Computed values

r²SCAN+rVV10 run on Ta0.51Hf0.49O2.255 glass (remark: a learned potential made the glass) finished: harmonic heat capacity (500 K) = 0.332 J/(g K), harmonic heat capacity (600 K) = 0.344 J/(g K)
r²SCAN+rVV10 run on In0.39Sn0.39Ga0.22O1.7 glass (remark: a learned potential made the glass) finished: harmonic heat capacity (100 K) = 0.166 J/(g K), harmonic heat capacity (150 K) = 0.245 J/(g K), harmonic heat capacity (200 K) = 0.306 J/(g K), harmonic heat capacity (250 K) = 0.352 J/(g K), harmonic heat capacity (300 K) = 0.385 J/(g K), harmonic heat capacity (400 K) = 0.428 J/(g K)